amorphous Mo$_{36}$N$_{47}$Si$_{17}$ | r2SCAN meta-GGA (remark: a learned potential made the glass) | material density 6.50 g cm⁻³
amorphous Ge$_{27}$Sb$_{37}$Te$_{36}$ | r2SCAN+rVV10 (remark: a learned potential made the glass) | material density 5.80 g cm⁻³
Al0.63Hf0.16Zr0.16Si0.05Ox glass | r2SCAN+rVV10 (remark: a learned potential made the glass) | material density 4.77 g cm⁻³
amorphous Co$_{23}$Fe$_{52}$P$_{25}$ | r2SCAN meta-GGA (remark: a learned potential made the glass) | material density 7.30 g cm⁻³